Simulation summary

When the (0 0 1) face of IrAsTe (P2₁3) (film thickness 15.4 Å) is calculated with HSE06, the calculated minimum direct band gap is 0.978 eV.
When the (110) surface of Fr2NiCl6 (Fm-3m) (7.3 Å film) is calculated with r2SCAN, the valence band maximum below the vacuum level is 6.9 eV.
We ran HSE06 on the (1 0 1) face of scheelite LiLuF₄ (film thickness 9.2 Å) and found that its calculated electronic band gap is 8.3 eV. Experimentally, bulk LiLuF4 (scheelite, I41/a) has a band gap of 10.4 eV (single crystal).
When Pb₄Cd₂Se₅Te (P-3m1) is calculated with optB88-vdW, the conduction-band effective mass is 0.16 m_e.